r²SCAN+SOC predicts that Sc4Ru2LiCu [No. 123] (1:1 superlattice) has a density of states within about 0.4 eV of the Fermi level of 0.570 states/eV per atom.

mBEEF gives Pt2B [No. 58] a density of states within about 0.4 eV of the Fermi level of 0.343 states/eV per atom.

HSE12s gives YSiGe [No. 191] (2:2 superlattice) a density of states within about 0.4 eV of the Fermi level of 0.452 states/eV per atom.

r2SCAN predicts that CoIrAl2 [No. 123] (1:1 superlattice) (remark: doubtful: the average over energy may be far from the value at the Fermi level itself, and can even change the other way) has a density of states within about 0.4 eV of the Fermi level of 0.223 states/eV per atom.

r2SCAN gives Cr2HfZrTa2C6 [No. 31] (2:2 superlattice) (remark: not the ground state) a density of states within about 0.4 eV of the Fermi level of 0.270 states/eV per atom, a spin polarisation near the Fermi level of 38.51 % and a largest spin moment on one atom of 2.482 μB.

LDA predicts that CaRu2Ni3 [No. 191] has a density of states within about 0.4 eV of the Fermi level of 1.643 states/eV per atom, a spin polarisation near the Fermi level of -12.33 % and a largest spin moment on one atom of 0.320 μB.

PBEsol gives TiRhCu2Ni2 [Imm2] (1 + 1 superlattice) (remark: doubtful: the average over energy may be far from the value at the Fermi level itself, and can even change the other way) a density of states within about 0.4 eV of the Fermi level of 0.932 states/eV per atom.

PBEsol gives Ta6RhSb [No. 200] (1:1 superlattice) a density of states within about 0.4 eV of the Fermi level of 1.046 states/eV per atom.